zinc-blende gallium phosphide (F-43m, No. 216), complex of a Cd substitutional on Ga and a Zn substitutional on Ga, Q = -1, S = 1/2, point group ~Cs by PBEsol on HSE06 geometries -> combined contribution of all cadmium atoms to the net spin magnetisation 0.04 electrons, combined contribution of all gallium atoms to the net spin magnetisation 0.10 electrons, combined contribution of all phosphorus atoms to the net spin magnetisation 0.84 electrons, combined contribution of all zinc atoms to the net spin magnetisation 0.03 electrons
monoclinic zirconia (P21/c, No. 14), Cd substitutional on Zr, -1 charge state, S = 1/2, symmetry close to C1 by PBEsol on HSE06 geometries (remark: this charge is never the stable one) -> combined contribution of all cadmium atoms to the net spin magnetisation 0.03 electrons, combined contribution of all oxygen atoms to the net spin magnetisation 0.99 electrons, combined contribution of all zirconium atoms to the net spin magnetisation -0.02 electrons